* ZnSbInS4 (space group Imma): PET-MAD-S 1.6+D3(BJ) (machine-learned potential) E_form -0.68 eV atom⁻¹